First-principles data

a relaxation time of 10 fs in r2SCAN with spin-orbit coupling gives SrNdON (P4/mmm) (temperature: 600, doping: 20) an n-type PF_max (600 K, τ = 10 fs) of 23.4 μW/(cm K²) and a (S²σ)_max for hole doping (CRTA, τ = 10 fs, T = 600 K) of 36.7 μW/(cm K²).